Simulation summary

Compound	System	Functional	Remark	Fermi-level-independent charge state in the band gap of amorphous InGaZnO4 [e]
interstitial H near the a-SiO2/a-InGaZnO4 interface (model 2)	depth of 0.8 Å in amorphous InGaZnO4 from interface 2, 1 O neighbor(s) in charge state +1, 1 Ga and 1 In neighbor(s) in charge state -1	HISS	one site in one model; shallow levels aren't counted	1
an O vacancy with added F near the interface of amorphous HfO2 on amorphous InGaZnO4	2.4 Å into the amorphous InGaZnO4 from interface 1	HISS	one site in one model; shallow levels aren't counted; includes a wider rearrangement of the stack	1
Ge_Ga + H near the interface of amorphous Al2O3 on amorphous InGaZnO4	2.2 Å into the a-InGaZnO4 from interface 1	HISS	one site in one model; shallow levels aren't counted	2